Q: What does PBEsol + Kubo-Greenwood give for randomly distributed substitutional Zn on Si sites in nickel monosilicide (NiSi) (Pnma, No. 62) (concentration 6% on the silicon sublattice, 3.1 per 100 sites overall, frozen ions, orientationally averaged) (remark: over 15% unsure, as the sampled cells differ; the extrapolation to zero broadening is over 20% unsure)?
A: The residual resistivity ρ0 is 12.3 μΩ cm and the concentration-normalised residual resistivity of the defects is 3.9 μΩ cm per % of sites.

Task: estimate the RPBE//rev-vdW-DF2 result for adsorbed Ni(CO)₂ on Al-terminated NiAl(100) (remark: the same calculation in rev-vdW-DF2 missed its lab check).
Answer: formation energy (reference phases: Ni(s), CH₄(g), H₂O(g), H₂(g)) 2.18 eV

Task: estimate the LAK on r2SCAN geometries result for a hydroxyl's H at two interstitial H from a split H2 (charge 0) in amorphous indium-zinc oxide (2:1 In:Zn) (remark: such values missed their lab check, which had only other elements; a learned potential made the glass).
Answer: arithmetic mean of the ²H C_Q magnitudes at 4 sites 0.212 MHz, minimum magnitude of the ²H quadrupolar coupling constant C_Q over 4 sites 0.167 MHz, ²H nuclear quadrupole coupling constant C_Q (absolute value, maximum over 4 sites) 0.270 MHz and 1σ scatter of absolute ²H C_Q values over 4 sites 0.043 MHz

Task: estimate the harmonic transition-state theory on RPBE//rev-vdW-DF2 result for HCOOH(a) → HCOO(a) + H(a) on the Ru(0001) surface with a preadsorbed oxygen density of 9.8 atoms/nm² (A = 1.02 nm²).
Answer: log10 of the rate constant of the forward reaction in s⁻¹ at 200 °C 5.6, log10 of the rate constant of the forward reaction in s⁻¹ at 300 °C 6.8, log10 of the rate constant of the forward reaction in s⁻¹ at 400 °C 7.6 and lg(k_rev/s⁻¹) at 300 °C, site-normalised, unit coverages 5.7

Q: What does HSE06 on r2SCAN geometries give for an O atom (bonded to 2 Ga and 1 Zn; 3.18 Å from the defect) at an O vacancy (charge +2; the missing O was bonded to 4 Zn; nearest metals Zn at 2.2 Å, Zn at 2.5 Å, Zn at 2.6 Å, Ga at 3.3 Å and Ga at 3.6 Å) in In-Ga-Zn oxide (amorphous, 1:1:2 metal atomic ratio) (remark: such values missed their lab check; a learned potential made the glass)?
A: The nuclear quadrupole coupling constant C_Q of ¹⁷O is 5.54 MHz.

Task: estimate the r2SCAN on r2SCAN+rVV10 geometries result for one N2 molecule in glassy Al₃O₃N (at one cell's bottleneck, in a ring of 6 Al and 6 O atoms, centred 0.77 Å from the nearest atom of the undisturbed glass, closest contact N to Al 1.92 Å) (remark: not checked against measurements; a learned potential made the glass; bonds of the glass change; for the intact gas, which may also react with the glass; a lower path may be missing).
Answer: permeation barrier (highest point on the lowest-barrier path through the glass, relative to the free gas) 5.21 eV and energy barrier for diffusion along the easiest path through the glass (highest point minus lowest-energy site) 3.81 eV

Q: What does DFT-LDA give for polar orthorhombic Hf₀.₅Zr₀.₅O₂ whose cation sites are 3.12% Al and 3.12% Sc, with 1.56% of the O sites vacant to compensate (no applied stress, one quasirandom Hf₁₅Zr₁₅AlScO₆₃ supercell, single-domain homogeneous reversal by way of the T phase (P4_2/nmc)) (remark: not checked against measurements)?
A: The energy barrier for polarization reversal is 41.3 meV per formula unit, the energy offset of the reversed-polarization state from the starting state, without dopant migration is 12.2 meV per formula unit and the ferroelectric polarization Ps along c, half of the total reversal 2P_s is 51.0 μC/cm2.

Task: estimate the RPBE//r2SCAN+rVV10 result for the ligand transfer F* + AlCl3 → Cl* + AlFCl2, which hands Cl to a top Hf atom (originally bonded to 5 F and 3 O) on HfO₂(1̄11) (monoclinic, fluorinated surface, 18.3 F/nm²) (cell area 1.31 nm²) (remark: not checked against measurements; the starting site has a lower form; the surface is metastable, as it has a lower form).
Answer: relative energy of the most stable bound configuration found, referenced to the separated reactants -0.15 eV

Task: estimate the optB88-vdW on rev-vdW-DF2 geometries result for an ordered monolayer of the carboxylic acid C12H22O2 (R-COOH → RCOO* + ½ H2, R = undec-10-enyl) on bare (100)-oriented TiN surface (packing density 3.2 molecules/nm², 2 per supercell) (remark: this kind of calculation missed its lab check; such changes were mostly too negative; noisy by about 0.05 eV).
Answer: coating-induced work function change 0.32 eV

Q: What does ωB97M-V/SMD//B3LYP-D4 give for the aqueous Si(OSiH₃)(OH)₂-OSiH₃ + F⁻ reaction (Si–O cleavage, SiO₂ cluster model) (1 extra explicit H2O, 1 M etchant, associative mechanism) (remark: this method missed its lab check; with so few waters the separated reactants lie too high, so the etchant seems too reactive)?
A: The Gibbs energy change ΔG for forming the prereaction complex from the separated reactants at 25 °C is -16.9 kJ/mol, the activation free energy from the separated reactants to the first transition state (Si–F bond formation) at 25 °C is 2.2 kJ/mol, the free energy of the adduct intermediate relative to the isolated reactants at 25 °C is -16.9 kJ/mol, the ΔG(isolated reactants → transition state 2) for cleavage of the Si–O bond at 25 °C is 28.8 kJ/mol and the free energy of the product complex with respect to the isolated reactants at 25 °C is 2.3 kJ/mol.

Task: estimate the r2SCAN ΔSCF on r2SCAN+rVV10 geometries result for an N atom (in C4H12NOSi; bonded to H, C and Si; accepting an H bond from O, donating an H bond to O) of the adsorbed product of the step O-SiH2(NHtBu)* + OH → O-SiH(NHtBu)(OH)* + H (earlier: SiH2(NHtBu)2 binds at O-H and loses NHtBu as tBuNH2) on low-cristobalite SiO₂ (101) facet terminated by single silanols at 4.9/nm² (0.61 nm⁻² coverage) (remark: its lab check passed, but had no case like this; the product may have lower forms).
Answer: BE(N 1s) relative to E_vac of the surface prior to adsorption (single-line experimental calibration) 404.01 eV

Q: What does DFT-LDA give for wurtzite GaN with Be on 16.7% of the cation sites and Hf on 16.7% of the cation sites (stress-free, one quasi-random Ga32Be8Hf8N48 cell, single domain) (remark: not checked against measurements)?
A: The piezoelectric stress constant e33 is 2.07 C/m², the piezoelectric stress constant e31 is -0.61 C/m², the piezoelectric stress constant e15 is -0.24 C/m² and the piezoelectric stress constant e31,f of a clamped thin film is -1.54 C/m².

Q: What does r2SCAN+rVV10 on r2SCAN geometries give for one Co interstitial in phosphorus-doped silica glass with one P per eight Si (q = +1, mean over supercells) (remark: not checked against measurements; the glass is a bond-switching model)?
A: The energy barrier to migrate 10 Å from the most stable site is 1.05 eV.

Task: estimate the r2SCAN meta-GGA result for S on N's site with added H near the interface of Al2O3 on GaN(0001) (distance from interface 1 4.1 Å, within GaN, (0001) Ga-face in contact with Al₂O₃) (remark: one site in one model; its depth differs with its charge; the same calculation in HSE06 missed its lab check).
Answer: ε(+2/0) − E_VBM, GaN 2.21 eV

Task: estimate the r2SCAN on HSE06 geometries result for C on O's site next to Mg on Ga's site in beta-Ga2O3 (C2/m) (charge +2, spin 1/2, on the O site with 3 Ga at a mean 1.91 Å and the Ga site with 6 O at a mean 2.00 Å, about C1 symmetry, nucleus: O with 1 C at 1.37 Å and 2 Ga at 1.94 to 2.19 Å, 1.37 Å from the atom with the most spin) (remark: in a test radical the isotropic part was over 25% off the all-electron value).
Answer: ¹⁷O isotropic hyperfine coupling constant -18.5 MHz and ¹⁷O dipolar hyperfine coupling T (A∥ = a_iso + 2T) -14.1 MHz

Q: What does r2SCAN meta-GGA give for vacancy-assisted indium migration in molybdenum monocarbide (MoC) (P6̄m2, No. 187) (Mo-substitutional, in a pair with V_Mo, rich limits at Δμi = 0 or zero vacancy formation energy, whichever is reached first, without other compounds) (remark: this method missed its lab check; diffusion in real samples may be far faster)?
A: The Q with thermal equilibrium vacancies (Mo-rich limit) is 8.67 eV and the Q with thermal equilibrium vacancies (C-rich limit) is 8.24 eV.

Q: What does HSE06 hybrid DFT give for a defect pair of a vacant nitrogen site and a germanium substitutional on aluminum in wurtzite aluminium nitride (P6₃mc, No. 186) (M_tot = 1 μ_B at q = -1, M_tot = 0 μ_B at q = -2, metastable state at q = -2) (remark: one charge is never the lowest (negative U); such values missed their lab check)?
A: The reorganisation energy λ for q = -1, starting at the q = -2 equilibrium geometry is 0.95 eV, the dimensionless Huang–Rhys coupling constant S for the defect relaxing in charge state -1 from its charge -2 geometry is 25, the effective phonon frequency ħΩ for charge state -1 in the -1/-2 configuration coordinate diagram is 32 meV, the reorganisation energy λ for q = -2, starting at the q = -1 equilibrium geometry is 0.79 eV, the dimensionless Huang–Rhys coupling constant S for the defect relaxing in charge state -2 from its charge -1 geometry is 22 and the effective phonon frequency ħΩ for charge state -2 in the -1/-2 configuration coordinate diagram is 30 meV.

Q: What does r2SCAN meta-GGA give for an O atom (bonded to 3 In and 1 Zn; 2.99 Å from the defect) at an O vacancy with one H 2.7 Å away (charge -1; as H on metal; the missing O was bonded to 2 In and 1 Ga; the metals nearest to the vacant site are In at 1.5 Å, Ga at 1.7 Å, In at 2.9 Å, Zn at 3.2 Å and In at 3.3 Å) in In-Ga-Zn oxide (amorphous, 3:1:1 metal atomic ratio) (remark: such values missed their lab check; a learned potential made the glass; metals trap two of the electrons, and in HSE06 such forms are almost never as stable as charge +1; includes a lasting rearrangement of the glass)?
A: The nuclear quadrupole coupling constant C_Q of ¹⁷O is -3.56 MHz and the ηQ is 0.73.

Task: estimate the LAK on r2SCAN geometries result for an O atom (bonded to 2 Ga and 1 Zn; 2.50 Å from the defect) at interstitial H (charge +1; as a hydroxyl; nearest metals Ga at 2.3 Å, In at 2.8 Å, Ga at 3.0 Å, Zn at 3.1 Å and Ga at 3.2 Å) in In-Ga-Zn oxide (amorphous, 1:4:1 metal atomic ratio) (remark: such values missed their lab check; a learned potential made the glass; includes a lasting rearrangement of the glass).
Answer: nuclear quadrupole coupling constant C_Q of ¹⁷O 5.55 MHz

Task: estimate the r2SCAN+rVV10 with HSE06 band edges + a hydrogenic model with r2SCAN's band mass result for interstitial potassium in trigonal tellurium (growth conditions chosen to minimise the dopant's formation energy, K chemical potential -2.17 eV referenced to the element) (remark: an unsure finite-size correction; a lower state may be missing; not converged with the cell's size; not checked against measurements).
Answer: charge-state 0 formation energy (EF at the VB maximum) 2.20 eV

Q: What does RPBE//r2SCAN+rVV10 give for the etch step Br2(g) → Br (on a further Si) + Br (on a further Si), with the surface's Si-Si parted (the first reaction of Br2 near the Si-Si back bond of (*Si)SiF3; once the site has reacted with 2 F2) on (2×1)-reconstructed Si(100) surface with each dimer atom capped by a single F (in-plane cell area of 1.18 nm²) (remark: r2SCAN+rVV10 missed its lab check on barriers; another bond may react more easily)?
A: The intrinsic activation barrier (referenced to the adsorbed reactants) is 0.67 eV, the energy of the transition state with respect to the infinitely separated reactants is 0.88 eV, the reverse activation barrier is 2.27 eV and the largest energy rise from any state to a later one on the reaction profile (overall barrier) is 0.88 eV.

Q: What does RPBE on rescaled r2SCAN geometries give for a freestanding 0.62-nm-diameter nanowire oriented along the [100] direction of HfAl₃ (I4/mmm, No. 139) (D0_22, 7-atom repeat unit (Al₅Hf₂)) (remark: this method missed its lab check on elements' work functions; run without spin, though it may be magnetic)?
A: The electron work function is 3.53 eV.

Task: estimate the ωB97M-V//ωB97X-D3(BJ) result for the gas-phase dissociative ionization e⁻ + ZrCl3(dmae) → ZrCl3 + dmae⁺ (rearranged) + 2 e⁻ (dmae: 2-dimethylaminoethoxo) (remark: not checked against measurements).
Answer: thermochemical threshold Eth(0 K) 10.29 eV

Task: estimate the r2SCAN meta-GGA result for an In atom (bonded to 6 O; to 5 O without the defect; 2.74 Å from the defect) at an O vacancy with two H 2.2 and 4.7 Å away (charge +2; as one H on metal and a hydroxyl; the missing O was bonded to 2 In, 1 Ga and 1 Zn; the metals nearest to the vacant site are Zn at 2.0 Å, Ga at 2.1 Å, In at 2.5 Å, In at 2.9 Å and Ga at 3.2 Å) in amorphous In-Ga-Zn oxide (In:Ga:Zn = 1:2:1) (remark: such values missed their lab check, which had only other elements; a learned potential made the glass).
Answer: ¹¹⁵In quadrupolar coupling constant C_Q -235 MHz and ηQ 0.79

Q: What does harmonic transition-state theory on optB88-vdW//rev-vdW-DF2 give for the reaction Cu(dmap)2* → Cu(CH3N(CH3)CH2C(CH3)O)(dmap)* + H* on Al-terminated θ-CuAl2(001) precovered with 21.9 Cu per nm² (1.83 nm² cell, dmap: 1-dimethylamino-2-propoxide) (remark: the same calculation in rev-vdW-DF2 missed its lab check on clean surfaces' barriers; the surface itself rearranges; a bond is so stretched that an adsorbate may be little more than its pieces; the layer has a lower arrangement that the search missed; the barrier may be far too high, as the path may not begin at the reactant's lowest pose; the layer rearranges into a lower form than its reference; the layer is metastable; may be too fast, as any rise to the separated fragments isn't counted)?
A: The log10 of the rate constant of the forward reaction in s⁻¹ at 200 °C is 1.6, the log10 of the rate constant of the forward reaction in s⁻¹ at 300 °C is 3.7 and the log10 of the rate constant of the forward reaction in s⁻¹ at 400 °C is 5.2.

Task: estimate the rev-vdW-DF2 result for the elementary step Ta(CH₃)₃Cl₂* → Ta(CH₃)₃Cl* + Cl* on the Al termination of Al₃Ta(110) at 17.2 nm⁻² H precoverage (A = 1.4 nm²) (remark: this method missed its lab check on clean surfaces' barriers; the surface itself rearranges; the layer rearranges into a higher form than its reference, and a lower one may exist; the barrier may be too high, as the path starts above the reactants' lowest state; the search may have missed a lower arrangement of the layer; may include a further rebuilding of the surface).
Answer: transition-state energy relative to the adsorbed reactant 0.79 eV

Q: What does DD-r2SCAN give for a fluorine substitutional on oxygen in cubic scandium sesquioxide (Ia3̄, No. 206) (total magnetization (μB): 0 for q = +1, 1 for q = 0) (remark: such values missed their lab check)?
A: The reorganisation energy λ for q = +1, starting at the q = 0 equilibrium geometry is 1.41 eV, the dimensionless Huang–Rhys coupling constant S for the defect relaxing in charge state +1 from its charge 0 geometry is 29, the effective phonon frequency ħΩ for charge state +1 in the +1/0 configuration coordinate diagram is 44 meV, the effective phonon frequency ħΩ for charge state 0 in the +1/0 configuration coordinate diagram is 42 meV and the emission bandwidth at 0 K for hole capture by a center of charge 0 is 0.64 eV.

Task: estimate the r2SCAN with semicore states result for an O atom (bonded to 2 In and 1 Ga at 1.91 to 2.17 Å) in In-Ga-Zn oxide (amorphous, 4:1:1 metal atomic ratio) (defect-free quenched configuration #5) (remark: such values missed their lab check; a learned potential made the glass).
Answer: nuclear quadrupole coupling constant C_Q of ¹⁷O 3.15 MHz

Task: estimate the rev-vdW-DF2 result for Al(N(CH₃)₂)2* + ZrI₄* → Al(N(CH₃)₂)2I* + ZrI₃* on Al-terminated D0_23 ZrAl₃(110).
Answer: Zr-I separation at the saddle point for the dissociating bond 3.73 Å, Al-I bond length in the transition state (forming bond) 3.23 Å, abs(ν_imag) at the TS, rigid slab 56 1/cm, q_Bader(ads) at the TS -1.77 e and zero-point energy correction to the forward activation energy 0.00 eV

Task: estimate the r2SCAN+rVV10 result for an O atom (in a molecule with no bond to the surface; bonded to C and Hf; O-C 1.43 Å, O-Hf 1.94 Å; one of 3 alike) of intact adsorbed Hf(OtBu)4 on NH₂- and NH-covered beta-phase Si₃N₄(0001) (6.0 and 6.0 per nm², respectively) (0.67 nm⁻² coverage).
Answer: height above the topmost non-hydrogen atom of the adsorbate-free surface 3.2 Å

Task: estimate the DFT (PBEsol) result for B1-phase AlN with Ga occupying 4.17% and Y occupying 4.17% of cation sites (fully relaxed, single Al₄₄Ga₂Y₂N₄₈ SQS) (remark: the same calculation in r2SCAN+rVV10 missed its lab check).
Answer: total energy difference with respect to the wurtzite phase 259.8 meV per formula unit

Task: estimate the harmonic transition-state theory on r2SCAN+rVV10//rev-vdW-DF2 result for SiCl₄* → SiCl₃* + Cl* on C54-TiSi₂(111), Si-terminated, 10.3 Cl nm⁻² precoverage (A = 1.36 nm²) (remark: the same calculation in rev-vdW-DF2 missed its lab check on clean surfaces' barriers; the layer has a lower arrangement that the search missed; the barrier may be too high, as the path starts above the reactants' lowest state; the surface itself rearranges; counts from the reactant's rearranged layer; the top may be too high, as its layer is in a higher form than the reactant's; may include a further rebuilding of the surface; the barrier may be too low, as DFT didn't follow the whole path; may be too fast, as any rise to the separated fragments isn't counted).
Answer: log₁₀ of the reaction probability per gas-surface collision at 300 °C, without blocking by the layer -19.9